Calculated properties

* Sn3Br2I4 in P-3m1, #164: SOGGA (remark: doubtful: it includes the strain energy of another functional's geometry) E_f -0.8 eV/atom
* Sn2NaTe3 in Immm, #71: r²SCAN E_f -0.5 eV/atom
* Co7Ir5 in P3m1, #156: DFT-LDA (remark: not the ground state; doubtful: it includes the strain energy of another functional's geometry) E_f 0.1 eV/atom
* RuCs2Cl2Br4 in I4/mmm, #139: GGA-PBEsol E_f -1.2 eV/atom
* ordered TiS0.5Se1.25Te0.25 in P3m1, #156: rev-vdW-DF2 E_f -1.2 eV/atom
* ordered Ga0.5Al0.5P0.5Sb0.5 in P2/m, #10: PET-OMAD-S (machine-learned potential) E_f 0.0 eV/atom
* ordered ScSe0.2S0.8 in Immm, #71: HSE E_f -2.0 eV/atom
* Ta4Si3P in R-3m, #166: optPBE-vdW E_f -0.1 eV/atom
* ZnSr2Sb2 in Cmc21, #36: GGA-PBEsol E_f -0.8 eV/atom
* ordered Hf0.75Ti0.25S0.5Se1.5 in P3m1, #156: SOGGA11 (remark: doubtful: it includes the strain energy of another functional's geometry) E_f -1.3 eV/atom
* AlCu3Pt4 in I4/mmm, #139: vdW-DF2 E_f -0.5 eV/atom
* ZnCoFe in P63/mmc, #194: TM (remark: doubtful: it includes the strain energy of another functional's geometry) E_f 0.1 eV/atom
* Ir4Al5 in P-1: BEEF-vdW E_f -0.6 eV/atom
* FeLuSi in Pnma, #62: GGA-PBEsol E_f -0.7 eV/atom
* MgBeSnPbP4 in Ama2: SCAN (remark: doubtful: it includes the strain energy of another functional's geometry) E_f -0.2 eV/atom
* VFeCo4S8 in R3m, #160: r²SCAN (remark: doubtful: it includes the strain energy of another functional's geometry) E_f -0.5 eV/atom
* PtAgCuAl5 in P3m1: GGA-PBEsol E_f -0.3 eV/atom
* NiTa2TiSi4 in Pm, #6: r²SCAN E_f -0.4 eV/atom
* CuAgPdO4 in Imma, #74: HSE (remark: doubtful: it includes the strain energy of another functional's geometry) E_f -0.2 eV/atom
* Ga3NBi2 in P4/mmm, #123: r²SCAN E_f 0.6 eV/atom
* In5FeYb in P4/mmm, #123: LAK (remark: not the ground state) E_f -0.2 eV/atom
* Mo3Nb2Ta in I4/mmm, #139, I4/mmm order with 67% unlike pairs: r²SCAN E_f -0.2 eV/atom
* GaAlCoLa in Cmc21, #36: HSE E_f -0.4 eV/atom
* Al3Pt2U in P6/mmm, #191: HSE (remark: not the ground state; doubtful) E_f -1.1 eV/atom
* Sr2Al2O5 in P4/mmm: r²SCAN E_f -3.2 eV/atom
* Cr2HfN in Cmmm, #65: r²SCAN E_f -0.4 eV/atom
* CsScHgF6 in P312: r²SCAN E_f -3.1 eV/atom
* CuAgCo5 in I4mm, #107: GGA-PBEsol E_f 0.2 eV/atom
* AgScOSe in P4/nmm, #129: r²SCAN E_f -2.0 eV/atom
* TaCr2BC in Pmc21: HSE (remark: doubtful: it includes the strain energy of another functional's geometry) E_f 0.3 eV/atom
* AlZrHf in P63/mmc, #194: GGA-PBEsol E_f -0.3 eV/atom
* MnCdS2 in P-4m2: r²SCAN (remark: not the ground state; doubtful: it includes the strain energy of another functional's geometry) E_f -0.7 eV/atom